Computed values

WC predicts that Ge2CO6 (C2, monoclinic) has a direction-averaged hole mass mh (harmonic mean) of 3.711 m_e.
LDA predicts that B4N3P (Pmm2, orthorhombic) has a direction-averaged hole mass mh (harmonic mean) of 0.449 m_e.
LDA predicts that ZrSn3C4 (P-43m, cubic) (+1.5% uniaxial deformation along [001]) (remark: doubtful) has a direction-averaged hole mass mh (harmonic mean) of 0.701 m_e.
PBE gives Zn3P2O8 (C2/c, monoclinic) (+2.4% uniaxial deformation along [001]) (remark: doubtful) a direction-averaged hole mass mh (harmonic mean) of 3.402 m_e.